Computed values

Sr2ScAlO5 (Ima2) was studied in DFT (r2SCAN), where its calculated E_g^dir equals 3.88 eV.